First-principles data

At the r²SCAN+rVV10 level, a freestanding Hf<sub>0.5</sub>Zr<sub>0.5</sub>O<sub>2</sub> membrane with (111) faces and 2 cation layers, derived from the polar oIII polymorph (Pca2_1) (polar axis along c, alternating Hf and Zr planes, clean surfaces) (remark: not checked against measurements) shows an avg. O bond length (O CN = 2, negative polar face) of 1.99 angstrom, a mean QTAIM charge of O coordinated by 2 cations at the negative-polarization surface of -1.25 e, an avg. O bond length (O CN = 3, negative polar face) of 2.14 angstrom, a mean QTAIM charge of O coordinated by 3 cations at the negative-polarization surface of -1.33 e, an avg. O bond length (O CN = 4, negative polar face) of 2.19 angstrom and a mean QTAIM charge of O coordinated by 4 cations at the negative-polarization surface of -1.32 e.